First-principles data

We ran r2SCAN+rVV10//rev-vdW-DF2 on an atomic fluorine overlayer on the Ni/Si-terminated (010) surface of NiSi (b < a < c setting) (lateral cell area: 1.16 nm²) (remark: not checked against measurements; the surface itself rearranges; at best metastable in rev-vdW-DF2; may be far too high, as forms that rebuild the surface were set aside) and found that its mean formation energy per adsorbate (13.9 per nm², against F2(g)) is -3.97 eV and its mean formation energy per adsorbate (14.7 per nm², against F2(g)) is -3.85 eV.
When gaseous SiFBrI (name: bromofluoroiodosilyl radical) is calculated with ωB97M-V//ωB97X-D3(BJ), the adiabatic ionization energy is 7.67 eV.
We ran RPBE//rev-vdW-DF2 on CH$_{2}$C* → CHC* + H* on Rh(111) already carrying 6.0 × 10¹⁴ CO/cm² (lateral cell area: 1.01 nm²) (remark: not checked against measurements) and found that its reaction energy (each species adsorbed separately) is 0.60 eV.
When wurtzite GaN with Sc on 41.7% of the cation sites ((0001) film at +1% biaxial strain, one quasi-random Ga28Sc20N48 cell, uniform polarization reversal through the layered hexagonal structure) is calculated with DFT-PBEsol (remark: the same calculation in r2SCAN+rVV10 missed its lab check; real films switch at far lower fields), the intrinsic coercive field from the path's steepest slope (forward) is 16.3 MV/cm and the intrinsic coercive field from the path's steepest slope (backward) is 16.3 MV/cm.